{"compound": "C12H13CdNO6S2", "space_group": "P21", "method": "r2SCAN+rVV10", "number of electrons in occupied 2p states per C atom": 2.7, "C 2p-band center vs. VBM (occupied states) [eV]": -4.71, "number of electrons in occupied 2p states per O atom": 4.8, "O 2p-band center vs. VBM (occupied states) [eV]": -3.48, "number of electrons in occupied 3p states per S atom": 2.7, "S 3p-band center vs. VBM (occupied states) [eV]": -3.76}
{"compound": "Ti2In2C", "space_group": "R-3m", "method": "r2SCAN meta-GGA", "number of electrons in occupied 2p states per C atom": 3.4, "barycentre of the filled part of the C 2p band referenced to the Fermi energy [eV]": -3.50}
{"compound": "Pd7CuAs2", "space_group": "I4/mmm", "method": "r2SCAN meta-GGA", "number of electrons in occupied 4d states per Pd atom": 9.2, "barycentre of the filled part of the Pd 4d band referenced to the Fermi energy [eV]": -3.07, "number of electrons in occupied 3d states per Cu atom": 9.8, "barycentre of the filled part of the Cu 3d band referenced to the Fermi energy [eV]": -1.92, "number of electrons in occupied 4s states per As atom": 1.6, "barycentre of the filled part of the As 4s band referenced to the Fermi energy [eV]": -12.29}
{"compound": "Ti6RhGe2", "space_group": "P-62m", "method": "r2SCAN meta-GGA", "number of electrons in occupied 4p states per Ge atom": 3.2, "barycentre of the filled part of the Ge 4p band referenced to the Fermi energy [eV]": -3.04}